compound  symmetry  system  functional  remark  result
4H-carborundum  -  Fe_{C}, 4H, k-site C, charge state +1, 1 unpaired spin, Fe displaced off the site, resembling an interstitial next to a vacancy, free-carrier scattering excluded, 1e20 cm^-3  r2SCAN + T-matrix and Boltzmann transport  this method missed its lab check on dopants that give free carriers; the defect's scattering is probably a little low; leaves out scattering by the defect's spin or reorientation  mean inverse phonon lifetime at 2 THz from defect-induced force-constant changes alone 0.48 ns⁻¹; mean inverse phonon lifetime at 3 THz from defect-induced force-constant changes alone 3.0 ns⁻¹; mean inverse phonon lifetime at 4 THz from defect-induced force-constant changes alone 14 ns⁻¹; mean inverse phonon lifetime at 6 THz from defect-induced force-constant changes alone 230 ns⁻¹; mean inverse phonon lifetime at 8 THz from defect-induced force-constant changes alone 160 ns⁻¹; mean inverse phonon lifetime at 12 THz from defect-induced force-constant changes alone 150 ns⁻¹
β-Ga2O3  C2/m  Au on Ga's site, octahedral Ga site, neutral, 1e20 defects/cm³  HSE06 (partly with r2SCAN force constants) + T-matrix and Boltzmann transport  the same calculation in r2SCAN missed its lab check; the longest shear waves are probably too slow  mean inverse phonon lifetime at 1 THz from defect-induced force-constant changes alone 0.20 ns⁻¹
sphalerite zinc telluride  -  Mg_{Zn}, defect conc. 1E20/cm³, charge 0  HSE06 (partly with r2SCAN force constants) + T-matrix and Boltzmann transport  the same calculation in r2SCAN missed its lab check; the change in the bonds probably reaches beyond the atoms calculated  mean inverse phonon lifetime at 0.5 THz from defect-induced force-constant changes alone 0.023 ns⁻¹; mean inverse phonon lifetime at 1 THz from defect-induced force-constant changes alone 0.82 ns⁻¹; mean inverse phonon lifetime at 1.5 THz from defect-induced force-constant changes alone 15 ns⁻¹; mean inverse phonon lifetime at 2 THz from defect-induced force-constant changes alone 7.6 ns⁻¹
cubic diamond (carbon)  -  Ba_{C}, q = +2, S = 2/2, without phonon–carrier scattering, n_def = 1×10²⁰ cm⁻³  HSE06 (partly with r2SCAN force constants) + T-matrix and Boltzmann transport  the same calculation in r2SCAN missed its lab check on dopants that give free carriers; leaves out scattering by the defect's spin or reorientation; from a small supercell, whose images affect the defect strongly  mean inverse phonon lifetime at 4 THz from defect-induced force-constant changes alone 2.6 ns⁻¹; mean inverse phonon lifetime at 6 THz from defect-induced force-constant changes alone 21 ns⁻¹; mean inverse phonon lifetime at 8 THz from defect-induced force-constant changes alone 190 ns⁻¹; mean inverse phonon lifetime at 12 THz from defect-induced force-constant changes alone 310 ns⁻¹; mean inverse phonon lifetime at 16 THz from defect-induced force-constant changes alone 180 ns⁻¹; mean inverse phonon lifetime at 24 THz from defect-induced force-constant changes alone 150 ns⁻¹
wurtzite gallium mononitride  -  Ni_{Ga}, q = -1, S = 2/2, without phonon–carrier scattering, n_def = 1×10²⁰ cm⁻³  r2SCAN + T-matrix and Boltzmann transport  this method missed its lab check on dopants that give free carriers; the defect's scattering is probably a little low; leaves out scattering by the defect's spin or reorientation  mean inverse phonon lifetime at 1 THz from defect-induced force-constant changes alone 0.19 ns⁻¹; mean inverse phonon lifetime at 1.5 THz from defect-induced force-constant changes alone 1.1 ns⁻¹; mean inverse phonon lifetime at 2 THz from defect-induced force-constant changes alone 4.3 ns⁻¹; mean inverse phonon lifetime at 3 THz from defect-induced force-constant changes alone 45 ns⁻¹; mean inverse phonon lifetime at 4 THz from defect-induced force-constant changes alone 65 ns⁻¹; mean inverse phonon lifetime at 6 THz from defect-induced force-constant changes alone 37 ns⁻¹
monoclinic ZrO2  P21/c  Si on Zr's site, neutral, Si relaxed off the site, 1e20 defects/cm³  r2SCAN + T-matrix and Boltzmann transport  this method missed its lab check; the host's anharmonic force constants fit less well than usual  mean inverse phonon lifetime at 1.5 THz from defect-induced force-constant changes alone 4.4 ns⁻¹; mean inverse phonon lifetime at 2 THz from defect-induced force-constant changes alone 19 ns⁻¹; mean inverse phonon lifetime at 3 THz from defect-induced force-constant changes alone 150 ns⁻¹; mean inverse phonon lifetime at 4 THz from defect-induced force-constant changes alone 140 ns⁻¹; mean inverse phonon lifetime at 6 THz from defect-induced force-constant changes alone 160 ns⁻¹; mean inverse phonon lifetime at 8 THz from defect-induced force-constant changes alone 190 ns⁻¹
sapphire (aluminium oxide)  -  Feᵢ, q = +1, S = 3/2, without phonon–carrier scattering, n_def = 1×10²⁰ cm⁻³  PBEsol (partly with r2SCAN force constants) + T-matrix and Boltzmann transport  the same calculation in r2SCAN missed its lab check on dopants that give free carriers; the defect's scattering is probably a little low; leaves out scattering by the defect's spin or reorientation; sensitive to a small gap between the defect's levels  mean inverse phonon lifetime at 2 THz from defect-induced force-constant changes alone 2.6 ns⁻¹; mean inverse phonon lifetime at 3 THz from defect-induced force-constant changes alone 17 ns⁻¹; mean inverse phonon lifetime at 4 THz from defect-induced force-constant changes alone 64 ns⁻¹; mean inverse phonon lifetime at 6 THz from defect-induced force-constant changes alone 170 ns⁻¹; mean inverse phonon lifetime at 8 THz from defect-induced force-constant changes alone 160 ns⁻¹; mean inverse phonon lifetime at 12 THz from defect-induced force-constant changes alone 160 ns⁻¹
zinc-blende ZnSe  No. 216  P_{Zn}, charge state +1, free-carrier scattering neglected, defect concentration 1 × 10²⁰ cm⁻³  r2SCAN + T-matrix and Boltzmann transport  this method missed its lab check on dopants that give free carriers; the defect's scattering is probably a little low  mean inverse phonon lifetime at 0.5 THz from defect-induced force-constant changes alone 2.4 ns⁻¹; mean inverse phonon lifetime at 1 THz from defect-induced force-constant changes alone 240 ns⁻¹; mean inverse phonon lifetime at 1.5 THz from defect-induced force-constant changes alone 110 ns⁻¹; mean inverse phonon lifetime at 2 THz from defect-induced force-constant changes alone 52 ns⁻¹; mean inverse phonon lifetime at 3 THz from defect-induced force-constant changes alone 33 ns⁻¹
wurtzite zinc monoxide  No. 186  B_{O}, 1×10²⁰ cm⁻³ defects in the +3 charge state, B displaced on relaxation into an interstitial–vacancy-like pair, without phonon–carrier scattering  r2SCAN + T-matrix and Boltzmann transport  this method missed its lab check on dopants that give free carriers; the defect's scattering is probably a little low  mean inverse phonon lifetime at 1.5 THz from defect-induced force-constant changes alone 92 ns⁻¹; mean inverse phonon lifetime at 2 THz from defect-induced force-constant changes alone 140 ns⁻¹; mean inverse phonon lifetime at 3 THz from defect-induced force-constant changes alone 160 ns⁻¹; mean inverse phonon lifetime at 4 THz from defect-induced force-constant changes alone 170 ns⁻¹
cubic indium monoarsenide  No. 216  vanadium substituting for In, charge state 0, 2 unpaired spins, defect concentration 1e20 cm⁻³  HSE06 (partly with r2SCAN force constants) + T-matrix and Boltzmann transport  the same calculation in r2SCAN missed its lab check; leaves out scattering by the defect's spin or reorientation  mean inverse phonon lifetime at 0.5 THz from defect-induced force-constant changes alone 0.037 ns⁻¹; mean inverse phonon lifetime at 1 THz from defect-induced force-constant changes alone 0.95 ns⁻¹; mean inverse phonon lifetime at 1.5 THz from defect-induced force-constant changes alone 9.2 ns⁻¹; mean inverse phonon lifetime at 2 THz from defect-induced force-constant changes alone 26 ns⁻¹
B1 magnesium monoxide  -  As_{Mg}, neutral charge state, 1 unpaired electron, defect concentration 1 × 10²⁰ cm⁻³  PBEsol (partly with r2SCAN force constants) + T-matrix and Boltzmann transport  the same calculation in r2SCAN missed its lab check; leaves out scattering by the defect's spin or reorientation  mean inverse phonon lifetime at 2 THz from defect-induced force-constant changes alone 1.6 ns⁻¹; mean inverse phonon lifetime at 3 THz from defect-induced force-constant changes alone 9.5 ns⁻¹; mean inverse phonon lifetime at 4 THz from defect-induced force-constant changes alone 35 ns⁻¹; mean inverse phonon lifetime at 6 THz from defect-induced force-constant changes alone 160 ns⁻¹; mean inverse phonon lifetime at 8 THz from defect-induced force-constant changes alone 110 ns⁻¹; mean inverse phonon lifetime at 12 THz from defect-induced force-constant changes alone 160 ns⁻¹
cubic aluminium antimonide  -  Hf_{Al}, charge state +1, free-carrier scattering neglected, defect concentration 1 × 10²⁰ cm⁻³  r2SCAN + T-matrix and Boltzmann transport  this method missed its lab check on dopants that give free carriers; the defect's scattering is probably a little low  mean inverse phonon lifetime at 0.5 THz from defect-induced force-constant changes alone 0.12 ns⁻¹; mean inverse phonon lifetime at 1 THz from defect-induced force-constant changes alone 2.8 ns⁻¹; mean inverse phonon lifetime at 1.5 THz from defect-induced force-constant changes alone 33 ns⁻¹; mean inverse phonon lifetime at 2 THz from defect-induced force-constant changes alone 67 ns⁻¹; mean inverse phonon lifetime at 3 THz from defect-induced force-constant changes alone 40 ns⁻¹
rhombohedral ZnInGaO₄ (IGZO)  No. 160  P_{Zn}, ordered host, 1×10²⁰ defects per cm³ in charge state +3, excluding free-carrier scattering  r2SCAN + T-matrix and Boltzmann transport  this method missed its lab check on dopants that give free carriers; the defect's scattering is probably a little low; the real, disordered material conducts heat much less well  mean inverse phonon lifetime at 0.5 THz from defect-induced force-constant changes alone 0.099 ns⁻¹; mean inverse phonon lifetime at 1 THz from defect-induced force-constant changes alone 2.2 ns⁻¹
β-trisilicon tetranitride  -  B_{Si}, neutral charge state, 1 unpaired electron, defect concentration 1 × 10²⁰ cm⁻³  HSE06 (partly with r2SCAN force constants) + T-matrix and Boltzmann transport  the same calculation in r2SCAN missed its lab check; leaves out scattering by the defect's spin or reorientation; this method makes the pure crystal's conductivity far too high  mean inverse phonon lifetime at 2 THz from defect-induced force-constant changes alone 0.12 ns⁻¹; mean inverse phonon lifetime at 3 THz from defect-induced force-constant changes alone 0.96 ns⁻¹; mean inverse phonon lifetime at 4 THz from defect-induced force-constant changes alone 2.3 ns⁻¹; mean inverse phonon lifetime at 6 THz from defect-induced force-constant changes alone 50 ns⁻¹; mean inverse phonon lifetime at 8 THz from defect-induced force-constant changes alone 81 ns⁻¹; mean inverse phonon lifetime at 12 THz from defect-induced force-constant changes alone 76 ns⁻¹
bixbyite In2O3  Ia-3  Ca on In's site, C2-symmetric In site, charge +1, no free-carrier scattering, 1e20 defects/cm³  PBEsol (partly with r2SCAN force constants) + T-matrix and Boltzmann transport  the same calculation in r2SCAN missed its lab check on dopants that give free carriers; the defect's scattering is probably a little low  mean inverse phonon lifetime at 0.5 THz from defect-induced force-constant changes alone 0.099 ns⁻¹; mean inverse phonon lifetime at 1 THz from defect-induced force-constant changes alone 1.6 ns⁻¹; mean inverse phonon lifetime at 1.5 THz from defect-induced force-constant changes alone 9.7 ns⁻¹; mean inverse phonon lifetime at 2 THz from defect-induced force-constant changes alone 38 ns⁻¹; mean inverse phonon lifetime at 3 THz from defect-induced force-constant changes alone 77 ns⁻¹; mean inverse phonon lifetime at 4 THz from defect-induced force-constant changes alone 72 ns⁻¹